DFT results

a 3-layer stack of MoSe2 in AbA BcB CaC stacking, sites lettered from the bottom, anions in capitals, doped by two symmetric gates, carriers at 300 K, atoms held fixed / DFT (LDA) (remark: not checked against measurements; rough if the carriers fill a light pocket) / Fermi level minus the valence band maximum with 3×10¹³ holes per cm²: -67 meV / Fermi level minus the valence band maximum with 1×10¹³ holes per cm²: -8 meV / Fermi level minus the valence band maximum with 0.3×10¹³ holes per cm²: 32 meV / Fermi level minus the conduction band minimum with 0.3×10¹³ electrons per cm²: -67 meV / Fermi level minus the conduction band minimum with 1×10¹³ electrons per cm²: -34 meV / Fermi level minus the conduction band minimum with 3×10¹³ electrons per cm²: 1 meV